Computed values

formula & system & method & remark & result \\
\hline
P-4m2 phase of Si$_3$Ge with arsenic substituted for 2.08% of its silicon atoms (7.5×10²⁰ dopants per cm³) & ordered alloy, periodic array of neutral dopants, site beside 2 Si and 2 Ge, at the undoped r2SCAN lattice, site symmetry mm2, no spin-orbit coupling & HSE06 on r2SCAN geometries & this method missed its lab check; another form is close in energy, and other methods may prefer it; the sampled k-points may miss some valleys & m*$_{opt}$ (undoped host + jellium, same electron concentration) 0.428 m_e; unscreened ħω_p (undoped host, same electron count, jellium background) 1.56 eV \\
SiGe (F-43m) with 6.25% of the Ge atoms replaced by B (1.5×10²¹ cm⁻³) & periodically doped ordered alloy, neutral impurities, r2SCAN cell parameters from before doping, excluding SOC & LAK on r2SCAN geometries & the same calculation in HSE06 missed its lab check & conductivity effective mass of the undoped host with the same number of holes in the rigid-band model 0.363 m_e; bare plasma energy for the same number of holes in the rigid bands of the undoped host 2.36 eV \\
Sb-doped SiGe (F-43m, 3.7×10²⁰ cm⁻³, 1.56% of Ge sites substituted) & periodically doped ordered alloy, neutral impurities, r2SCAN cell parameters from before doping, excluding SOC & LAK on r2SCAN geometries & the same calculation in HSE06 missed its lab check & electron optical mass (pristine host, rigid-band model, same carrier concentration) 0.338 m_e; unscreened ħω_p (undoped host, rigid bands, same electron concentration) 1.22 eV \\
P-4m2 phase of Si$_3$Ge with arsenic substituted for 1.56% of its germanium atoms (1.9×10²⁰ dopants per cm³) & periodically doped ordered alloy, neutral impurities, r2SCAN cell parameters from before doping, excluding SOC & LAK on r2SCAN geometries & the same calculation in HSE06 missed its lab check & electron optical mass (pristine host, rigid-band model, same carrier concentration) 0.443 m_e; unscreened ħω_p (undoped host, rigid bands, same electron concentration) 0.766 eV \\
SiGe (F-43m) with Al on 0.926% of the Ge sites (2.2×10²⁰ cm⁻³) & ordered alloy, periodic array of neutral dopants, at the undoped r2SCAN lattice, no spin-orbit coupling & r2SCAN & the same calculation in HSE06 missed its lab check & conductivity effective mass of the undoped host with the same number of holes in the rigid-band model 0.288 m_e; bare plasma energy for the same number of holes in the rigid bands of the undoped host 1.02 eV \\
SiGe (F-43m) with 6.25% of the Ge atoms replaced by P (1.5×10²¹ cm⁻³) & periodically doped ordered alloy, neutral impurities, r2SCAN cell parameters from before doping, excluding SOC & HSE06 on r2SCAN geometries & this method missed its lab check & electron optical mass (pristine host, rigid-band model, same carrier concentration) 0.380 m_e; unscreened ħω_p (undoped host, rigid bands, same electron concentration) 2.31 eV \\
As-doped 4H-SiC (P6₃mc, 3.0×10²¹ cm⁻³, 6.25% of Si sites substituted) & neutral dopants periodically arranged on quasi-cubic sites (4 C neighbors, symmetry 3m), undoped lattice constants from r2SCAN, SOC omitted & r2SCAN & the same calculation in HSE06 missed its lab check; another form is close in energy, and other methods may prefer it & electron optical mass (pristine host, rigid-band model, same carrier concentration) 0.509 m_e; unscreened ħω_p (undoped host, rigid bands, same electron concentration) 2.86 eV \\
3C-SiC (F-43m) with Te on 3.12% of the Si sites (1.5×10²¹ cm⁻³) & periodic array of neutral dopants, at the undoped r2SCAN lattice, site symmetry -43m, no spin-orbit coupling & HSE06 on r2SCAN geometries & this method missed its lab check; another form is close in energy, and other methods may prefer it & electron optical mass (pristine host, rigid-band model, same carrier concentration) 0.402 m_e; unscreened ħω_p (undoped host, rigid bands, same electron concentration) 3.22 eV \\